boron monosulfide (R3m), H_i center; r2SCAN+rVV10, against HSE06's band edges; donor ionization energy 1.53 eV; acceptor ionization energy 1.42 eV; deepest defect transition level, from the nearer of the VBM and CBM 1.42 eV; formation energy of interstitial H⁺ with the Fermi level at the valence band maximum 1.30 eV
AcVO4 (Pna21), Si_V center; r2SCAN, against HSE06's band edges; donor ionization energy 4.35 eV
Ag2PbAl2Sn3S8 (P21), In_Sn center; r2SCAN+rVV10, against HSE06's band edges; donor ionization energy 1.44 eV; acceptor ionization energy 1.04 eV; deepest defect transition level, from the nearer of the VBM and CBM 1.04 eV
CaAl2Si2As2 (R-3m), H_i center; r2SCAN, against HSE06's band edges; donor ionization energy 0.69 eV; acceptor ionization energy 0.06 eV; deepest defect transition level, from the nearer of the VBM and CBM 0.06 eV; formation energy of interstitial H⁺ with the Fermi level at the valence band maximum 1.44 eV